Simulation summary

- tetragonal Ca2TiSnO6 in P4/mmm: DFT-PBE (remark: doubtful: it includes the strain energy of another functional's geometry) formation energy -2.58 eV/atom
- orthorhombic Ag2GeO3 in Cmc21: PBE+D3(BJ) formation energy -0.78 eV/atom
- monoclinic Pb2SiN4 in Pm: DFT-PBEsol formation energy 0.52 eV/atom
- tetragonal SnPbS2 in P4/mmm: MACE-MPA-0 (machine-learned potential) formation energy -0.47 eV/atom
- Cs2Ge2Cl3I3 in P-4m2: DFT-PBE (remark: doubtful: it includes the strain energy of another functional's geometry) formation energy -1.12 eV/atom
- orthorhombic ordered Cd0.25Mg0.75S0.5Se0.5 in Cmm2: r²SCAN+D3(BJ) formation energy -1.37 eV/atom
- rock-salt GaTe: MACE-MPA-0 (machine-learned potential) (remark: doubtful: it includes the strain energy of another functional's geometry) formation energy -0.25 eV/atom; vs lab value: GaTe (C2/m): formation enthalpy -78.8 kJ/mol, or -0.40835 eV/atom (298 K, calorimetry)
- hexagonal ordered Hf0.5Ti0.5Ni3 in P-6m2: DFT-PBE formation energy -0.48 eV/atom